DD-r²SCANH with spin-orbit coupling predicts that ordered Ba0.5Sr0.5CO3 [P2_1/m] has an Eg^dir − Eg (DD-r2SCANH) of 0.02 eV.
DD-r²SCANH gives ScAlO3 perovskite an Eg^dir − Eg (DD-r2SCANH) of 0.17 eV.
DD-r²SCANH with spin-orbit coupling gives PbHfO3 [R3c] an Eg^dir − Eg (DD-r2SCANH) of 0.00 eV.
DD-r²SCANH with spin-orbit coupling predicts that ZnBeTe2 [I-42d] has an Eg^dir − Eg (DD-r2SCANH) of 0.09 eV.
DD-r²SCANH with spin-orbit coupling gives Cu2CdI4 [I222] an Eg^dir − Eg (DD-r2SCANH) of 0.00 eV.
DD-r²SCANH with spin-orbit coupling predicts that NbO(PO4) [P4/n] has an Eg^dir − Eg (DD-r2SCANH) of 0.24 eV.
DD-r²SCANH with spin-orbit coupling predicts that CuAu-ordered CuAlSe2 [P-4m2] has an Eg^dir − Eg (DD-r2SCANH) of 0.00 eV.
DD-r²SCANH with spin-orbit coupling gives CdGeO3 ilmenite an Eg^dir − Eg (DD-r2SCANH) of 0.16 eV.
DD-r²SCANH predicts that tetragonal SiS2 [I-42d] has an Eg^dir − Eg (DD-r2SCANH) of 0.14 eV.
DD-r²SCANH with spin-orbit coupling gives K2CdThO4 [P2/m] an Eg^dir − Eg (DD-r2SCANH) of 0.45 eV.
DD-r²SCANH predicts that LiOH [P4/nmm] has an Eg^dir − Eg (DD-r2SCANH) of 0.00 eV.
DD-r²SCANH with spin-orbit coupling predicts that InSbO4 [P2_1/c] has an Eg^dir − Eg (DD-r2SCANH) of 0.00 eV.
DD-r²SCANH with spin-orbit coupling predicts that Au3NbTe4 [P-43m] has an Eg^dir − Eg (DD-r2SCANH) of 0.27 eV.
DD-r²SCANH with spin-orbit coupling gives CsBi2F7 [C2/c] an Eg^dir − Eg (DD-r2SCANH) of 0.06 eV.
DD-r²SCANH with spin-orbit coupling gives BaY2Si3O10 [P2_1/m] an Eg^dir − Eg (DD-r2SCANH) of 0.00 eV.
DD-r²SCANH with spin-orbit coupling predicts that Pb5O4I2 [C2/m] has an Eg^dir − Eg (DD-r2SCANH) of 0.51 eV.
DD-r²SCANH with spin-orbit coupling predicts that RbAcTiO4 [P212121] has an Eg^dir − Eg (DD-r2SCANH) of 0.00 eV.
DD-r²SCANH with spin-orbit coupling gives BeMoO4 [P3_121] an Eg^dir − Eg (DD-r2SCANH) of 0.00 eV.
DD-r²SCANH with spin-orbit coupling gives orthorhombic perovskite BaCeO3 [Pnma] an Eg^dir − Eg (DD-r2SCANH) of 0.00 eV.
DD-r²SCANH with spin-orbit coupling gives chalcopyrite-type CuPN2 an Eg^dir − Eg (DD-r2SCANH) of 0.29 eV.
DD-r²SCANH with spin-orbit coupling predicts that Cu2ZnSiO4 [C2/c] has an Eg^dir − Eg (DD-r2SCANH) of 0.00 eV.
DD-r²SCANH gives cubic CaSiO3 perovskite [Pm-3m] an Eg^dir − Eg (DD-r2SCANH) of 1.09 eV.
DD-r²SCANH predicts that V2Si2O9 [C2/c] has an Eg^dir − Eg (DD-r2SCANH) of 0.17 eV.
DD-r²SCANH with spin-orbit coupling gives LiNpO4 [Cmmm] an Eg^dir − Eg (DD-r2SCANH) of 0.04 eV.
DD-r²SCANH with spin-orbit coupling gives Cs2GeI4 [I4/mmm] an Eg^dir − Eg (DD-r2SCANH) of 0.00 eV.
DD-r²SCANH with spin-orbit coupling predicts that RbSnI2Cl [Pnma] has an Eg^dir − Eg (DD-r2SCANH) of 0.00 eV.
DD-r²SCANH with spin-orbit coupling gives PbHfO4 [Cmmm] an Eg^dir − Eg (DD-r2SCANH) of 0.00 eV.
DD-r²SCANH gives zircon-type ScPO4 [I41/amd] an Eg^dir − Eg (DD-r2SCANH) of 0.29 eV.
DD-r²SCANH with spin-orbit coupling predicts that NaLiMoO4 [P4_122] has an Eg^dir − Eg (DD-r2SCANH) of 0.00 eV.
DD-r²SCANH predicts that sinhalite (MgAlBO4) has an Eg^dir − Eg (DD-r2SCANH) of 0.07 eV.
DD-r²SCANH with spin-orbit coupling gives tetragonal LaOF [P4/nmm] an Eg^dir − Eg (DD-r2SCANH) of 0.12 eV.
DD-r²SCANH with spin-orbit coupling gives ZrSiO4 [I41/amd] an Eg^dir − Eg (DD-r2SCANH) of 0.29 eV.